Formula & Space group & System & Functional & Remark & Surface energy γ [J/m2] \\
\hline
(10$\bar{1}$0) Mg$_{3}$Pd$_{4}$Al$_{2}$ surface & P$\bar{3}$m1, trigonal & d$_{slab}$ = 11.3 Å & rev-vdW-DF2 & doubtful: it includes the strain energy of another functional's geometry & 1.41 \\
(010) Rb$_{2}$NaMnO$_{4}$ surface & P2$_{1}$/m, monoclinic & d$_{slab}$ = 14.9 Å & DFT-PBEsol & - & 0.36 \\